Simulation summary

crystal	space group	system	theory	remark	conduction-band effective mass [m_e]
rhombohedral RbCl₃	No. 166	-	r2SCAN	-	1.77
1T-PtS₂	-	(10-10) plane strained biaxially by +1%	HSE06+D3	doubtful	0.32
rhombohedral SrZnO₂	No. 166	(10-10) plane strained biaxially by +2%	r2SCAN	-	0.52
trigonal InGa₂Al₃As₆	No. 156	uniaxial strain ε = +0.8% along [11-20]	AK13	-	0.21
monoclinic ordered BaMg₀.₅Hg₀.₅O₂	No. 10	-	LDA+U	-	0.59
K2CdSnI6	R3	-2% biaxial strain in the (0001) plane	GLLB-SC	-	0.36
trigonal Sn₃PtS₈	No. 164	-	N12-SX	-	0.54
trigonal InSeI	No. 156	-	HSEsol	-	0.44